Simulation summary

Within r²SCAN, Rh$_3$Pu$_2$As [No. 166] is found to have an average volume per atom of 17.6 Å3/atom.